First-principles data

Si(001)/Si4O5N2 system, Si dangling bond (backed by three Si, a model of the Pb1 centre) near the interface, 1.0 Å into the Si from interface 2, total charge 0, reaction: Si-H → bare Si + H in a nearby bond / r2SCAN + transition-state theory with a kT/h prefactor (remark: one path at one site in one model; the same calculation in HSE06 missed its lab check) / common logarithm of the forward rate coefficient in s⁻¹, with zero-point correction, at 125 °C: -16.9 / common logarithm of the forward rate coefficient in s⁻¹, with zero-point correction, at 400 °C: -4.5
bare TiN(100), surface Ti atom (bonded to 5 N, and to Cl of the adsorbate; level with the adsorbate-free surface's top heavy atom; one of 2 alike) beside the adsorbed product of the step MoO2Cl2 → MoO2Cl* + Cl*, coverage 0.86 per nm² / PBEsol ΔSCF on r2SCAN+rVV10 geometries (remark: its lab check passed, but had no case like this; its calibration, in a metal, may not carry over; the product may have lower forms) / titanium 2p3/2 electron binding energy below the Fermi level after calibration against a single experimental peak: 455.00 eV
zb-Ga0.75Sc0.25N:Gd with Gd on 2.08% of cation sites, fully relaxed, single Ga35Sc12GdN48 SQS / HSE06 on r2SCAN+rVV10 geometries (remark: this method missed its lab check; 4f levels left out) / theoretical E_g (counting any defect levels): 3.52 eV
O-site H (H_O) in a low-density amorphous InGaZnO4 model (5.24 g/cm³), avg. over sites / HISS (remark: a learned potential made the glass; not checked against measurements; some of its traps are shallow in r2SCAN, and may ionise in a larger cell) / E_c − ε(+/-): -0.17 eV / trap depth below E_C of the (+1/-1) level, after any downhill migration hop in each charge state: -0.29 eV
GaAs:Cd (F-43m, [Cd] = 1.4×10²¹ cm⁻³, 6.25% of the Ga sublattice), periodic dopants in charge state q = 0, undoped lattice parameters from r2SCAN, w/o SOC / r2SCAN meta-GGA (remark: the same calculation in HSE06 missed its lab check) / energy upshift ΔE of the fundamental absorption edge: 0.561 eV / optical m* for p-type carriers: 0.455 m0 / plasma energy E_p without background dielectric screening: 2.04 eV
SiH(NMe2)3 adsorbed on bare AlN(10-10), coverage 1.08 per nm², reacted: split into SiC4H13N2 (on Al and N) and C2H6N (on Al), 1 Si-N bond opened / r2SCAN+rVV10 (remark: not checked against measurements; other products may be lower) / reactive adsorption energy E_ads vs. gas-phase adsorbate (more negative = stronger binding): -4.12 eV
product complex of the gas-phase ligand exchange Rh(hfac)(CO)2 + AlH3 → RhH(CO)2 + AlH2(hfac), singlet; hfac: hexafluoroacetylacetonate / ωB97X-D3(BJ) / distance between the Al and O atoms that become bonded in the reaction: 1.88 Å / Mayer bond order of the Al–O bond formed in the reaction: 1.30
hydrolysis of the B–F bond in [B(OH)2F–F]⁻ by H2O in aqueous solution, 3 further explicit waters, in pure water, dissociative path / r2SCAN-D4/SMD//B3LYP-D4 (remark: this method missed its lab check; the change with temperature is unreliable) / log10(k_Eyring/s⁻¹) per bond at 80 °C in pure water: 4.8 / log10(k_Eyring/s⁻¹) per bond at 160 °C in pure water: 4.8
layer of C adatoms on the (0001) surface of Co, surface cell area 0.85 nm² / rev-vdW-DF2 (remark: the surface itself rearranges; lies above a mixture of thinner and denser layers in rev-vdW-DF2) / Φ(θ = 7.1 nm⁻²): 5.35 eV / mean net charge per adsorbate from Bader analysis, coverage 7.1 per nm²: -0.80 e / Φ(θ = 9.4 nm⁻²): 5.47 eV / mean net charge per adsorbate from Bader analysis, coverage 9.4 per nm²: -0.85 e
gas-phase reaction Cd(NEt2)2 → Cd(NHEt)(NEt2) + C2H4 / ωB97M(2)//PBE0-D3(BJ) (remark: not checked against measurements; a lower saddle may have been missed) / enthalpy of activation, ΔH‡, at T = 298 K for one step: 253.3 kJ/mol
CF2 adsorbate on a clean bixbyite Y2O3(111) slab, coverage 0.52 per nm², reacted: split into CO (with O from the surface, on Y) and 2 × F (on Y), 2 C-F bonds opened / r2SCAN+rVV10 (remark: not checked against measurements; other products may be lower) / reactive adsorption energy E_ads vs. gas-phase adsorbate (more negative = stronger binding): -5.88 eV
one added water molecule (whole or as two hydroxyls) in amorphous In-Ga oxide (In:Ga = 1:1), at a site beside a void where it rests at charge 0 as two hydroxyls, with O bonded to Ga at 1.86 Å, In at 2.05 Å, and O bonded to In at 2.12 Å, In at 2.17 Å / HSE06 hybrid DFT (remark: a learned potential made the glass; not checked against measurements, and a related check on crystals missed; one site in one model; includes a lasting rearrangement of the glass) / total energy of the two-hydroxyl configuration minus that of the molecular configuration: -0.54 eV
Al in Fm-3m, #225, cleavage along a (111) plane doped with La at Al sites, La coverage 3.63 atoms nm⁻² or 1 per 4 primitive 1×1 cells, no net cell charge, cleavage through a 2.30 Å interlayer gap, La on the relaxed free surface after separation / r2SCAN meta-GGA / electron work function (of the face with La): 1.71 eV
formation of cyclo[C(CH2CH3)CH2CH2CHCHCH]* and H* from cyclo[C(CH2CH3)CH2CH2CH2CHCH]* on the Ru(10-11) facet / RPBE//rev-vdW-DF2 / E_TS − E_IS, with the adsorbed reactant as initial state: 0.24 eV
silicon–chlorine bond scission in SiCl(OH)2-Cl on reaction with OH⁻ under aqueous conditions, reactants plus 3 explicit H2O, etchant conc. 1 M, direct non-adduct route / ωB97M-V/SMD//B3LYP-D4 (remark: this method missed its lab check) / E_elec(RC) rel. to isolated reactants: -116.7 kJ/mol / electronic energy of the transition state relative to the separated reactants (Si-O forms, Si-Cl breaks and 3 H transfers): -67.3 kJ/mol / electronic energy of the product complex relative to the isolated reactants: -201.6 kJ/mol
the aqueous reaction HF + Si(OH)2(OSiH3)(CH2CH2CF3) → SiH3(OH) + SiF(OH)2(CH2CH2CF3), undissociated molecules at 1 mol/L in pure water, no explicit solvent / PBE0-D3(BJ)/SMD//B3LYP-D4 (remark: checked against only a few measurements; the continuum hydrates HF too weakly) / ΔG_rxn at 25 °C: -28.3 kJ/mol
amorphous Al2O3 between W(110) electrodes with 6.2 more O per nm², O atom (bonded to 4 Al at 1.78 to 1.95 Å; 3.3 Å into the amorphous Al2O3 from the electrode's outer plane) in a stack / LAK ΔSCF on r2SCAN geometries (remark: atoms' shifts narrowly missed their lab check; one small model of the interface; the stack has a lower, rebuilt form; the oxide's binding energies are probably too high) / O 1s CEBE (zero at E_F, scale calibrated to one measured line): 532.45 eV
rock-salt Al0.75Sc0.25N with 6.25% of the cations replaced by Be and 2.08% of the N atoms removed for charge neutrality, fully relaxed, single Al33Sc12Be3N47 SQS / r2SCAN+rVV10 / volume per cation: 18.14 Å^3
reaction Rh(CH2CHCHCH2)Cp(g) + 9 NH3(g) → Rh(s) + 9 HCN(g) + 29/2 H2(g) / RPBE//rev-vdW-DF2 (remark: this method missed its lab check, putting depositions too far uphill) / E_elec(products) − E_elec(reactants): 17.03 eV / ΔG_rxn (200 °C, each gas at 1 bar): 5.10 eV / ΔG_rxn (300 °C, each gas at 1 bar): 3.31 eV / ΔG_rxn (400 °C, each gas at 1 bar): 1.47 eV
LiPt in P-6m2, #187, r2SCAN lattice parameters and atomic positions / r2SCAN + SOC / Sharvin conductance per unit area through the (0001) plane: 0.218 ×10¹⁵ S/m² / Sharvin conductance per unit area through the (10-10) plane: 0.817 ×10¹⁵ S/m² / Sharvin conductance per unit area through the (11-20) plane: 0.874 ×10¹⁵ S/m² / Sharvin conductance per unit area through the (10-11) plane: 0.730 ×10¹⁵ S/m²
Sr2N in R-3m, #166, r2SCAN lattice parameters and atomic positions / HSE06 hybrid DFT (remark: without dispersion, so weakly bound layers or chains may lie too far apart) / ρ₀λ product along a (constant mean free path approximation): 26.0 ×10⁻¹⁶ Ω m² / ρ₀λ product along c (constant mean free path approximation): 364 ×10⁻¹⁶ Ω m² / ρ·λ (constant-MFP model, with ρ taken as 3/Tr σ): 37.7 ×10⁻¹⁶ Ω m²
pair of neutral Li and Ge atoms in vacuum, lowest-energy electronic solution found, vs. two non-interacting atoms / scalar-relativistic ωB97M-V (remark: not checked against measurements) / interatomic potential at 0.3 Å: 794.7 eV / interatomic potential at 0.35 Å: 552.4 eV / interatomic potential at 0.4 Å: 401.5 eV / interatomic potential at 0.45 Å: 300.4 eV / interatomic potential at 0.5 Å: 227.9 eV / interatomic potential at 0.6 Å: 132.9 eV
gas-phase ion-pair formation e⁻ + AlF3(py) → AlF3⁻ + pyridine⁺ + e⁻, py: pyridine / PBE0-D3(BJ)//ωB97X-D3(BJ) (remark: not checked against measurements) / reaction threshold energy from thermochemistry at 0 K: 9.74 eV
transition state of the gas-phase ligand exchange Cu(acac)2 + AlH3 → CuH(acac) + AlH2(acac), doublet path, step 2 of 2; acac: acetylacetonate / ωB97X-D3(BJ) / distance between the Al and O atoms that become bonded in the reaction: 1.85 Å / Mayer bond order of the Al–O bond formed in the reaction: 0.85
Mo (110), bare, MoOF4 adsorbed on a full inhibitor layer of aniline (bound by aniline → C6H6N* + ½ H2; 2.6 per nm²), 1.54 nm² supercell / transition-state theory on r2SCAN+rVV10 (remark: not checked against measurements; each molecule is taken to wait as the bound ion; the adsorbed precursor is ionized, so this holds only at about one per cell; with estimated vibrations) / Arrhenius activation energy E_a,des for desorption of the intact molecule, T = 400 °C: 1.68 eV / base-10 logarithm of the Arrhenius A factor for non-dissociative desorption in s⁻¹ at 400 °C: 15.9 / lg(k_des/s⁻¹), molecular desorption, T = 250 °C: -0.4 / lg(k_des/s⁻¹), molecular desorption, T = 400 °C: 3.3 / lg(k_des/s⁻¹), molecular desorption, T = 550 °C: 5.6
Si0.5Ge0.5(100)-(2×1):Cl (1 Cl per dimer atom), reaction BCl3 → BCl2* + Cl* (with further changes of bonds, opening one of the surface's Si-Ge bonds), A = 1.22 nm², P = 10 Pa / transition-state theory on r2SCAN+rVV10 (remark: this method missed its lab check on sticking probabilities; one random arrangement of the alloy) / Arrhenius activation energy of the surface reaction starting from the adsorbed state at 250 °C: 1.92 eV / log10(ν / s⁻¹) of the reaction out of the adsorbed state at 250 °C: 11.5 / log10 k_fwd (k_fwd in s⁻¹, adsorbed reactant) at 250 °C: -7.0 / log₁₀ of the forward reaction rate per surface site (s⁻¹) at 250 °C, back reaction ignored: -16.5
Pt2Al3 in P-3m1, #164, antisite Pt on the Al sublattice (Pt_Al), Al 2d site / RPBE + dilute-defect thermodynamics (remark: not checked against measurements) / low-temperature effective formation energy at exact stoichiometry: 2.41 eV
wurtzite GaN with Mg on 33.3% of the cation sites and Ta on 16.7% of the cation sites, stress-free, one quasi-random Ga24Mg16Ta8N48 cell, lowest unconstrained path found for polarization reversal in 48 formula units / r2SCAN+rVV10 (remark: not checked against measurements) / polarization reversal barrier: 49.9 meV per formula unit
sublimation Ga2(C8H14BO)2(Me)4(s) → Ga2(C8H14BO)2(Me)4(g) (C8H14BO has SMILES [O-]B1C2CCCC1CCC2), molecular crystal, space group Ibam, 2 formula units per primitive cell / r2SCAN+rVV10//rev-vdW-DF2 (remark: the same calculation in rev-vdW-DF2 missed its lab check on differences between like compounds) / electronic sublimation energy (no vibrational corrections): 146.1 kJ/mol / enthalpy of sublimation at 298 K, estimated as the static sublimation energy minus 2RT: 141.1 kJ/mol
amorphous SiO2 with a surface Si-CH3 density of 4.1 nm⁻², Ru atom (in O4Ru; bonded to 4 O) of reacted RuO4 (turned into CH3O4Ru (with CH3 from the slab, on Si)), surface coverage 0.69 nm⁻² / r2SCAN on r2SCAN+rVV10 geometries (remark: one small patch, and a learned potential made the glass; other products may be lower) / Ru Bader charge (ground state): 1.94 e
loss of one H atom from adsorbed BHCl to the W(110) surface, leaving BCl* and H* / r2SCAN+rVV10//rev-vdW-DF2 (remark: not checked against measurements) / surface reaction energy ΔE, each adsorbate in its own cell: -0.27 eV
reaction 2 Ni(EtCp)2(g) + 3 Al(CH3)3(g) → Ni2Al3(s) + 4 cyclo[C(CHCH3)CHCHCHCH](g) + 9/2 C2H4(g) + 13/2 H2(g) / optB88-vdW//rev-vdW-DF2 (remark: this method missed its lab check, putting depositions too far uphill) / E_elec(products) − E_elec(reactants): 4.47 eV / ΔG_rxn (200 °C, each gas at 1 bar): -2.32 eV / ΔG_rxn (300 °C, each gas at 1 bar): -3.47 eV / ΔG_rxn (400 °C, each gas at 1 bar): -4.62 eV